Calculations on thallium tetrafluoroaluminate (TlAlF4) (I4/mcm) (-0.75% biaxial strain in the (110) plane) with PET-OMat-S (machine-learned potential) yield an energy relative to the unstrained cell of 0.610 meV/atom and a mean in-plane stress, positive in tension of -0.914 GPa.